DFT results

(0001)-oriented β-Si3N4 with surface concentrations of 6.0 × 10¹⁴ NH2/cm² and 6.0 × 10¹⁴ NH/cm², C atom (in C6H16HfN2; bonded to 3 H and C; one of 2 alike) of the adsorbed product of the step N-H* + N-Hf(NEtMe)3* → (N)2Hf(NEtMe)2* + HNEtMe (earlier: Hf(NEtMe)4 binds at N-H and loses NEtMe as HNEtMe), at a coverage of 0.67/nm² by HSE06 ΔSCF on r2SCAN+rVV10 geometries (remark: not checked against measurements; the product may have lower forms) => core-level C 1s binding-energy shift (relative to C bonded to 3 H and C in gaseous Hf(NEtMe)4) -1.21 eV
melt-quenched amorphous InGaZnO4 (quench rate 270 K/ps), O atom (bonded to 1 In and 2 Ga; 2.92 Å from the defect) at an O vacancy holding one H (charge +1; as H on metal; the missing O was bonded to 2 In and 1 Ga; nearest metals Ga at 1.9 Å, In at 2.3 Å, In at 2.6 Å, Zn at 2.8 Å and In at 3.1 Å) by DFT-r2SCAN (remark: not checked against measurements; a learned potential made the glass; without the cell's charged background, about 0.2 eV higher per unit of positive charge; with the core hole its sign may differ) => initial-state O 1s binding-energy shift (relative to its element's mean in the defect-free film) 0.42 eV, initial-state O 1s binding-energy shift (relative to the same atom without the defect) 0.14 eV
diamond cubic Si, aluminum-vacancy complex, charge -1, spin 1, about D3d symmetry, nucleus: Si with 4 Si at 2.36 to 2.39 Å, 4.0 Å from the atom with the most spin, mean of 6 alike by PBEsol on HSE06 geometries (remark: the ground state is unsure) => net spin on the atom (in its Voronoi cell) 0.011 electrons
Ir in No. 225, slip by 1/6[11-2] on the (111) plane by DFT-r2SCAN (remark: not checked against measurements) => unstable stacking fault energy (relaxed only along the normal) 730 mJ/m², fraction of the slip at the energy's maximum (relaxed only along the normal) 0.58, greatest restoring stress (relaxed only along the normal) 12.98 GPa, fault energy after the whole slip (relaxed only along the normal) 438 mJ/m²
the reaction CH2CH* → CH2C* + H* on Mo(111) by rev-vdW-DF2 => C-H distance in the transition state (breaking bond) 1.40 Å, magnitude of the transition state's imaginary frequency (rigid slab) 654 cm-1, net Bader charge on the adsorbate in the transition state -1.15 e, zero-point correction to the forward barrier -0.14 eV
CuAl2 in No. 140, vacancy on the copper sublattice by RPBE + defect scattering theory (remark: not checked against measurements) => residual resistivity in the dilute limit (averaged over directions) 2.03 μΩ cm per at.%
the gas-phase dissociative electron attachment e⁻ + PI → P + I⁻ by ωB97M-V//ωB97X-D3(BJ) (remark: not checked against measurements) => thermochemical threshold energy at 0 K -0.80 eV
α-quartz SiO2 in P3221, interstitial Cu, charge +2, spin 1/2, about C1 symmetry, nucleus: O with 2 Si at 1.65 to 1.67 Å and 1 Cu at 2.26 Å, 2.26 Å from the atom with the most spin by PBEsol on HSE06 geometries => isotropic ¹⁷O hyperfine coupling a -19.4 MHz, axial ¹⁷O hyperfine coupling b (A∥ = a + 2b) -9.49 MHz, net spin on the atom (in its Voronoi cell) 0.053 electrons
Be/Sn co-substituted wurtzite AlN with cation-site fractions of 12.5% Be and 12.5% Sn, zero pressure, one Al36Be6Sn6N48 SQS by DFT-HSE06 (remark: the same calculation in r2SCAN+rVV10 missed its lab check) => electromechanical coupling kt² 7.0 %
reaction RuCp2* → Ru(Cp)* + (Cp)* on Ru(10-15) precovered with 1.8 (Cp) per nm², in-plane cell area 1.69 nm² by r2SCAN+rVV10//rev-vdW-DF2 (remark: the same calculation in rev-vdW-DF2 missed its lab check on clean surfaces' barriers; the barrier may be too high, as the path starts above the reactants' lowest state; it binds differently on the clean surface) => energy of the transition state less that on the clean surface, both relative to the gas 2.04 eV
dissociation of adsorbed COH into CO* and H* on Si-terminated C54 TiSi2(111) by harmonic transition-state theory on r2SCAN+rVV10//rev-vdW-DF2 (remark: the same calculation in rev-vdW-DF2 missed its lab check on barriers) => log10 of the forward rate constant in s⁻¹ (200 °C) 7.5, log10 of the forward rate constant in s⁻¹ (300 °C) 8.4, log10 of the forward rate constant in s⁻¹ (400 °C) 9.1, log10 of the backward rate constant in s⁻¹ (300 °C, per site at unit coverages) -2.7
zinc-blende InP in F-43m, P on In's site, charge +2, atom: P with 4 P at 2.25 Å, part of the defect by r2SCAN ΔSCF (remark: such values missed their lab check, which had only other elements; one k-point can split like atoms by about 0.3 eV) => core-level P 2p binding-energy shift (relative to the perfect crystal) 3.77 eV, initial-state part of the P 2p shift (relative to the perfect crystal) 3.63 eV, final-state (screening) part of the P 2p shift (relative to the perfect crystal) 0.14 eV
reaction cyclo[C(CH2CH3)CH2CH2CHCH]* → EtCpH* + H* on Si-terminated IrSi(011) (axes b < a < c), EtCpH: 1-ethylcyclopentadiene by RPBE//rev-vdW-DF2 (remark: not checked against measurements) => reaction energy (each species adsorbed separately) 0.18 eV
the reaction CH3N(CH3)CH2C(CH3)O* → CH3CCH2N(CH3)CH3* + O* on Al/Ni-terminated NiAl(110) by harmonic transition-state theory on optB88-vdW//rev-vdW-DF2 (remark: the same calculation in rev-vdW-DF2 missed its lab check on barriers) => log10 of the forward rate constant in s⁻¹ (200 °C) 8.2, log10 of the forward rate constant in s⁻¹ (300 °C) 9.1, log10 of the forward rate constant in s⁻¹ (400 °C) 9.8, log10 of the backward rate constant in s⁻¹ (300 °C, per site at unit coverages) 6.3, log10 of the reaction probability per collision from the gas (300 °C) 0.0
bilayer WS2 on monolayer MoS2 with the stacking sequence AbA/BaB/AbA, stacking sequence read from the bottom up, capital letters denote anions, lattice-matched by strain by DFT (LDA) (remark: not checked against measurements) => spacing between the facing atomic planes of layers 1 and 2 (from the bottom) 2.938 Å, spacing between the facing atomic planes of layers 2 and 3 (from the bottom) 2.950 Å
the aqueous equilibrium [MoF(OH)3(H2O)2] ⇌ [MoF(OH)4(H2O)]⁻ + H⁺ by ωB97M-V/C-PCM//B3LYP-D4 with no outer waters and a literature proton hydration energy (remark: the same calculation in ωB97M-V/SMD missed its lab check) => pKa at 25 °C 5.7